Simulation summary

Calculations on In4BiTe2 (I4_1/amd, #141) with r2SCAN+rVV10 yield a volumetric mass density of 6.77 g/cm3, a ΔE vs. competing phases of 124 meV atom⁻¹, a cohesive energy per atom of 2.73 eV/atom and an electronic DOS g(E_F) of 0.43 per eV per atom.
With r2SCAN+rVV10, we obtain for LiScAu(010) (Cmcm, #63) a vacuum work function of 2.65 eV.
With Meep, on r2SCAN with the gap of VASP's r2SCAN, we obtain for Zn7InCrSn3ON11 (Pmn2_1, #31) (gap: own, wavelength: 193, period: 100, width: 30, height: 150) a 193 nm extinction ratio as a wire-grid polarizer of 31.9 dB and a wire-grid polarizer transmittance at 193 nm of 28 %.
Calculations on Ni3ZnN (Cmcm, #63) with DFT (r2SCAN) yield a bulk modulus B of 195 GPa.
With r2SCAN+rVV10, we obtain for Hg3Te2I2 (C2, #5) an E_form of -0.25 eV/atom.
Calculations on LaLu(BO3)2 (P2_1/m, #11) with DFT (r2SCAN) yield an E_form of -3.29 eV/atom.
With DFT (r2SCAN), we obtain for yttrium tetraboride (YB4) (P4/mbm, #127) a total magnetic moment per atom of 0.00 Bohr magnetons per atom.
Calculations on ScTi2N3 (P-3m1) with DFT (r2SCAN) yield a volumetric mass density of 5.05 g/cm3, a ΔE vs. competing phases of 0 meV atom⁻¹, a cohesive energy per atom of 6.65 eV/atom and an electronic DOS g(E_F) of 0.32 per eV per atom.
With r2SCAN+rVV10, we obtain for FeTeSe(012) (Pmn2_1, #31) (NSP calculation) (remark: may be polar) a surface energy per unit area of 1.07 J/m^2.
Calculations on MgZn2N2 (P-3m1, #164) with phonons at Γ and the response to a field (r2SCAN) yield a static dielectric constant used in AMSET of 31.6 and an effective polar phonon energy of 63 meV.
Calculations on Mg2InB2 (R-3m, #166) with r2SCAN+rVV10 yield a modulus of elasticity in shear of 52 GPa and an elastic modulus (E) of 132 GPa.
Calculations on LiCaBr3Cl2 (Pnma) with HSEsol yield a total magnetic moment per atom of 0.00 Bohr magnetons per atom.
With DFT (r2SCAN), we obtain for the (102) surface of Ba2Si3O8 (P21) a surface energy per unit area of 0.79 J/m^2.
With DFT (r2SCAN), we obtain for YMg5Pd (Cmcm, #63) a bulk modulus B of 52 GPa.
With hybrid DFT (HSE06), we obtain for CaPtO3 (Cmcm) a calculated band gap of 3.17 eV.
With DFT (r2SCAN), we obtain for CsBaBi(100) (Pnma, #62) a VBM depth below vacuum of 2.20 eV.